crystal & case & functional & remark & result \\
\hline
amorphous TiO2 & Rh on Ti's site, mean over sites & HSE06 & this method failed its lab check; a learned potential made the glass & (3-/2-) level relative to the valence band maximum 3.50 eV; (3-/2-) level's depth below the conduction band minimum 0.74 eV; (3-/-) level relative to the valence band maximum 3.32 eV; (3-/-) level's depth below the conduction band minimum 0.92 eV \\
amorphous ZnSnO3 & interstitial O, mean over sites & HSE06 & this method failed its lab check; a learned potential made the glass & (0/+) level relative to the valence band maximum 1.08 eV; (0/+) level's depth below the conduction band minimum 1.43 eV; (-/0) level relative to the valence band maximum 2.39 eV; (-/0) level's depth below the conduction band minimum 0.12 eV; (2-/-) level relative to the valence band maximum 1.46 eV; (2-/-) level's depth below the conduction band minimum 1.05 eV \\
amorphous ZrO2 & Ca on Zr's site, mean over sites & HSE06 & this method failed its lab check; a learned potential made the glass & (-/0) level relative to the valence band maximum 2.20 eV; (-/0) level's depth below the conduction band minimum 3.01 eV; (2-/-) level relative to the valence band maximum 1.18 eV; (2-/-) level's depth below the conduction band minimum 4.03 eV; (2-/0) level relative to the valence band maximum 1.69 eV; (2-/0) level's depth below the conduction band minimum 3.52 eV \\